crystal	space group	case	theory	remark	result	observed
tetragonal K2AsOF5	I4mm	-	r2SCAN	-	ΔEf -2.54 eV atom⁻¹	-
hexagonal NaGaSi	P6_3/mmc	-	LDA	doubtful: the gap is so narrow that the bands may be inverted	harmonic mean of the directional hole effective masses 0.166 m_e	-
InAlCl6	C2	-0.5% biaxial strain in the (001) plane	HSE06+D3	-	unit-cell edge length a 6.194 Å; lattice parameter b 10.72 Å; c 6.396 Å; density ρ 2.924 g/cm^3; avg. NN distance rNN 2.351 Å; shortest Cl–neighbor distance in the first coordination shell 2.324 Å	-
Ti3Ir2In3	P-62m	-	r2SCAN	-	average volume per atom 17.7 Å3/atom	-
tetragonal CaZnGe	P4/nmm	at the lattice parameters of CaZnSn	PBEsol	-	mean density of states in a window of roughly ±0.2 eV centred on EF 0.219 states/eV per atom; direction-averaged ρλ 59.40 10⁻¹⁶ Ω m²; in-plane ρλ product 42.33 10⁻¹⁶ Ω m²	-
MoMn3Ge2C2	P3m1	-	r2SCAN	-	density ρ 7.630 g/cm^3; avg. NN distance rNN 2.161 Å; unit-cell edge length a 3.023 Å; c 11.83 Å; ⟨dNN⟩ (Mo site, 3-fold coordination) 2.122 Å	-
orthorhombic Ga3AlN2As2	Cmm2	-	HSE06	-	calculated band-gap energy 0.00 eV	-
orthorhombic Mo3RhAl4	Cmmm	-	PET-OMat-S (machine-learned potential)	without LO-TO splitting	maximum zone-center phonon frequency (no LO-TO splitting) 369 cm⁻¹	-
orthorhombic Rb4AuCl3	Cmmm	-	TASK	doubtful	harmonic mean of the directional hole effective masses 3.294 m_e	-
antiperovskite Fe3PtN	-	-	PBEsol	-	net magnetization 1.57 μB/atom	saturation moment per atom 1.58 μB (fcc)
tetragonal Ta2W2Mo	I4mm	-	r²SCAN+SOC	-	ΔEf -0.13 eV atom⁻¹	-
trigonal Zr3Se4Te2	P-3m1	-	r²SCAN+rVV10	without LO-TO splitting	maximum zone-center phonon frequency (no LO-TO splitting) 253 cm⁻¹	-
Hg3MgSe2Te2	R3m	-	HSE06	-	ΔEf -0.52 eV atom⁻¹	-
tetragonal BaAg3Ga	I4mm	-	PET-OMAD-S (machine-learned potential)	-	Voigt–Reuss–Hill shear modulus 14.55 GPa; Hill-averaged Young's modulus 40.17 GPa; C11 85.73 GPa; C12 27.87 GPa; C13 51.55 GPa; C33 74.30 GPa	-
SnBrI3	P21	at 2 GPa	CAM-B3LYP	-	calculated band-gap energy 4.64 eV	-
tetragonal CaSnS2	P4/mmm	-1.5% (001) biaxial strain	LDA	-	calculated band-gap energy 0.00 eV	-
tetragonal In3SbSe2	I4/mmm	-	HSE06	-	C33 134.4 GPa; C44 20.20 GPa; Poisson's ratio (Hill) 0.302; polycrystalline longitudinal elastic wave velocity vl 3.636 km/s; polycrystalline shear wave velocity 1.936 km/s; Debye temperature (elastic) 217.1 K	-
Cs3CuF6	P-1	-	HSE06	without LO-TO splitting	maximum zone-center phonon frequency (no LO-TO splitting) 491 cm⁻¹	-
cubic ZrNiCuAl	F-43m	-	HISS	-	average volume per atom 14.4 Å3/atom	-
hexagonal InFeO3	-	-	r²SCAN+SOC	not the ground state	highest spin magnetic moment among all atomic sites 4.134 μ_B; maximum absolute local orbital moment 0.017 μ_B	-
2H-GaAs	-	+3% (11-20) biaxial strain	PBEsol	-	strain energy per atom 18.23 meV per atom; direction-averaged in-plane stress σip (positive for tension) 4.061 GPa	-
cubic LiAg2Si	Fm-3m	at the lattice parameters of LiCu2Si	HSE06	-	mean density of states in a window of roughly ±0.2 eV centred on EF 0.168 states/eV per atom; Fermi-surface average of vF 14.44 10⁵ m/s	-
MnGeO3	Pmma	-	r²SCAN+rVV10	not the ground state	ΔEf -1.86 eV atom⁻¹	-
rhombohedral MnCo2Zn4	R-3m	-	PBEsol	-	bulk modulus B0 140 GPa	-